First-principles data

GGA-PBEsol run on barium calcium manganese arsenide (BaCaMn4As4) in Pm, #6 (remark: not the ground state) finished: density of states within about 0.2 eV of the Fermi level = 0.921 states/eV per atom, spin polarisation near the Fermi level = -16.31 %, largest spin moment on one atom = 2.932 μB
HSE06+D3(BJ) run on Sn2NbSe3S3 in R3, #146 finished: density of states within about 0.2 eV of the Fermi level = 0.172 states/eV per atom
LC-ωPBE run on scandium fluoride (ScF3) in P63/mmc, #194, lattice parameters set to YF3 values finished: calculated band gap = 12.23 eV
DFT-LDA run on C3H6N8 in P-1, #2 finished: calculated smallest direct gap = 3.899 eV
DFT-LDA run on SnHf3Se7Te in P3m1, #156 (remark: doubtful: it includes the strain energy of another functional's geometry) finished: formation energy = -1.02 eV/atom
r2SCAN meta-GGA run on Zr3Pt2NiGe3 in P3m1, +1% biaxial strain in the (11-20) plane finished: hole mass (harmonic mean over directions) = 0.457 m_e, energy relative to the unstrained cell = 3.061 meV/atom, mean in-plane stress, positive in tension = 2.584 GPa
PET-OMat-S (machine-learned potential) run on strontium mercury phosphide (Sr3Hg2P4) in C2/m, #12, +2% (010) biaxial strain finished: volume = 25.9 Å³/atom
PET-OMat-S (machine-learned potential) run on Sr-Mg-Al compound Sr2MgAl3 in Cm, #8 finished: formation energy = -0.20 eV/atom
mBEEF run on V-Pd-Pt compound VPdPt in Fddd, #70 (remark: doubtful: it includes the strain energy of another functional's geometry) finished: formation energy = -0.53 eV/atom
BLYP run on hafnium manganese rhodium germanide (HfMnRhGe) in F-43m, #216 finished: formation energy = -0.34 eV/atom
SOGGA run on Mg2ZnAl in P4mm finished: lowest optical phonon at the zone centre (negative if imaginary) = 121.5 cm⁻¹
DFT-LDA run on BaYMn4P4 in P4/mmm, at 4.5 GPa finished: magnetic moment = 0.13 μB/atom